First-principles data

harmonic transition-state theory on RPBE//rev-vdW-DF2 run on H-transfer step from adsorbed CH3NH2 to the Mo(111) surface, CH3NH2* → CH2NH2* + H* finished: log10 of the forward rate constant in s⁻¹ (200 °C) = 4.3, log10 of the forward rate constant in s⁻¹ (300 °C) = 5.7, log10 of the forward rate constant in s⁻¹ (400 °C) = 6.7, log10 of the backward rate constant in s⁻¹ (300 °C, per site at unit coverages) = 5.5, log10 of the reaction probability per collision from the gas (300 °C) = -4.6
harmonic transition-state theory on RPBE//rev-vdW-DF2 run on reaction of adsorbed Al(CH3)3 with adsorbed RuCl4 to form adsorbed Al(CH3)3Cl and RuCl3 on Ru(0001) (remark: only an estimate, as no saddle converged) finished: log10 of the forward rate constant in s⁻¹ (200 °C, per site at unit coverages) = 10.1, log10 of the forward rate constant in s⁻¹ (300 °C, per site at unit coverages) = 10.6, log10 of the forward rate constant in s⁻¹ (400 °C, per site at unit coverages) = 11.0